Calculated properties

Ru$_{4}$IrNi$_{2}$ (P3m1) by HSE06 → E$_{f}$ 0.15 eV per atom
TaV$_{3}$Pd$_{4}$ (I4mm) by rMS-RPBEl (remark: doubtful: it includes the strain energy of another functional's geometry) → E$_{f}$ -0.26 eV per atom
CdSnPAs (I2$_{1}$2$_{1}$2$_{1}$) by LDA (remark: doubtful: it includes the strain energy of another functional's geometry) → E$_{f}$ -0.07 eV per atom
Pb$_{2}$TeS (Pmmm) by GAM → E$_{f}$ -0.33 eV per atom
SrInP (P4/nmm) by r²SCAN → E$_{f}$ -0.88 eV per atom
SrGaTaO$_{5}$ (C2/c) by MACE-MPA-0+D3(BJ) (machine-learned potential) → E$_{f}$ -2.91 eV per atom
Nb$_{2}$IrSi$_{2}$ (P4/mbm) by r2SCAN+SOC → E$_{f}$ -0.72 eV per atom
Ni$_{2}$CuAl$_{5}$ (R3m) by PBEsol → E$_{f}$ -0.16 eV per atom
Hf2ZrS4Se2 (Cm), sheet, 1 layer by r2SCAN+rVV10 (remark: doubtful: it includes the strain energy of another functional's geometry) → E$_{f}$ -1.70 eV per atom
IrRh$_{2}$Ni$_{2}$Al$_{5}$ (R3m) by HSE06 → E$_{f}$ -1.04 eV per atom
RbAg$_{2}$Cl$_{3}$ (Immm) by HSE06 → E$_{f}$ -1.10 eV per atom
BaAgInP$_{2}$ (C2/m) by PET-OMat-S (machine-learned potential) → E$_{f}$ -0.47 eV per atom
MnW$_{3}$Fe$_{2}$B$_{4}$ (Amm2) by PBEsol → E$_{f}$ -0.43 eV per atom
Ti2Ni-type Hf$_{2}$Pt by r²SCAN → E$_{f}$ -0.85 eV per atom
ZnN$_{6}$ (C2) by r2SCAN+D3(BJ)-ATM (remark: doubtful: it includes the strain energy of another functional's geometry) → E$_{f}$ 0.37 eV per atom; vs measured: ZnN6 (phase not stated): formation enthalpy 52 kcal/mol, or 0.322 eV/atom (298.15 K)
Au$_{3}$Sn$_{3}$BiSb$_{2}$ (P1) by SCAN (remark: doubtful: it includes the strain energy of another functional's geometry) → E$_{f}$ -0.07 eV per atom